DFT results

Compound, Space group, System, Theory, Remark, Formation energy [eV per atom], measured
Ru3CoNi4, P4/mmm, -, OFR2, doubtful: it includes the strain energy of another functional's geometry, 0.15, -
Fe3Al2B2, "Cmmm, no. 65", -, SCAN+rVV10, doubtful: it includes the strain energy of another functional's geometry, -0.37, -
Hf2NbTe6, "C2/m, no. 12", -, rev-vdW-DF2, -, -0.65, -
VMo2, "P2_1/m, no. 11", -, PBEsol, -, -0.09, -
Zr2Au4Ga3, "C2/m, no. 12", -, PBEsol, doubtful: it relaxed to a cell whose proportions differ from the given one's by over 8%, -0.45, -
KCo2S2, I4/mmm, -, LDA, doubtful: it includes the strain energy of another functional's geometry, -0.67, -
Li2MgSiS2Te2, "C2, no. 5", -, PBEsol, -, -0.86, -
In2Sc3GaN6, "Pm, no. 6", -, LAK, -, -1.02, -
LuTiTaO6, "P-31c, no. 163", -, PBEsol, -, -3.24, -
Ge4SiC5, "Cm, no. 8", -, MACE-MPA-0 (machine-learned potential), -, 0.52, -
HfScZn4, "P6_3mc, no. 186", -, LDA, doubtful: it includes the strain energy of another functional's geometry, -0.28, -
FeCo5Mg2, I4/mmm, -, PBEsol, -, 0.10, -
C11H17NSe3, "P1, no. 1", -, rVV10, -, -0.06, -
Al3SiCP2N, "Cm, no. 8", -, PBEsol, -, -0.36, -
La2NiAl4Ge2, "I4/mmm, no. 139", -, PET-OMat-S (machine-learned potential), -, -0.62, -
Ni2Pd2GeSi, "P4/mmm, no. 123", -, r2SCAN, doubtful: it includes the strain energy of another functional's geometry, -0.37, -
SnPtSSe3, "Pm, no. 6", -, LDA, doubtful: it includes the strain energy of another functional's geometry, -0.41, -
Pd4Cu3Sn2, "C2/m, no. 12", -, HSE06, -, -0.49, -
SrMg6Al2, "P4/mmm, no. 123", -, TM, -, -0.05, -
Ga4Y3N7, R3m, -, PBEsol, -, -0.75, -
YGe2, "P6/mmm, no. 191", -, MS2, -, -0.58, -
MnRuNi2Al4, "P4/mmm, no. 123", -, RPA@PBEsol, doubtful: it includes the strain energy of another functional's geometry, -0.53, -
ZrNb2AlC2, "P6_3/mmc, no. 194", -, PBEsol, -, -0.72, -
RuZrWN2, R3m, -, SG4, -, -0.56, -
BaIrGa2, "Cmcm, no. 63", -, LAK, doubtful: it includes the strain energy of another functional's geometry, -0.61, -
ZrTa2Fe3, "P4/mmm, no. 123", FM state, r2SCAN, -, -0.04, -
InGa3AlSb5, Cm, -, r2SCAN, -, -0.22, -
Y4IrO3, "Cmmm, no. 65", -, r2SCAN, -, -2.33, -
rutile RuO2, -, -, SevenNet-l3i5 (machine-learned potential), -, -0.99, formation enthalpy = -305 kJ/mol
Bi2GeN, "P6_3/mmc, no. 194", -, MACE-MPA-0 (machine-learned potential), -, 0.60, -
Y4C3, I-43d, -, LDA, doubtful: it includes the strain energy of another functional's geometry, -0.30, -
SrNb2Se6, P-31m, -, PBEsol, -, -0.86, -